| formula | space group | method | volume [Å³/atom] |
|---|---|---|---|
| AgCu3Cr4O12 | Im-3 | r2SCAN+U | 9.5 |
| Cs2AuHCl6 | I4/mmm | r2SCAN+rVV10 | 27.5 |
| orthorhombic Ta3RuB7 | Cmcm | DFT (r2SCAN) | 9.4 |
| monoclinic Ba2CaUS6 | P21/c | r2SCAN+rVV10 | 27.2 |
| CaPtSn2 | P21/m | DFT (r2SCAN) | 24.7 |
| orthorhombic Fr2LiAlP2 | Ibam | r2SCAN+rVV10 | 28.2 |
| monoclinic U2(PO4)3 | Cc | r2SCAN+U | 17.4 |
| trigonal Rb3CdMn2Cl9 | P-3m1 | r2SCAN+U+rVV10 | 26.2 |
| monoclinic Ag7Al3 | C2/m | DFT (r2SCAN) | 16.5 |
| rhombohedral Bi2ZnCoO6 | R3 | r2SCAN+U | 11.9 |
| TaNiTe2 | P21/c | r2SCAN+rVV10 | 22.7 |
| monoclinic Ag2Te2S | C2/m | r2SCAN+rVV10 | 26.8 |